With BEEF-vdW, we obtain for C$_{6}$Ti$_{5}$V (space group #12) (remark: doubtful: it includes the strain energy of another functional's geometry) a heat of formation of -0.82 eV per atom.

With DFT (PBEsol), we obtain for Hf$_{3}$Mn$_{4}$Ta (space group #123) a density of states within about 0.2 eV of the Fermi energy of 1.028 states/eV per atom and an electron spin polarization in an energy window around E$_{F}$ of -19.12 %.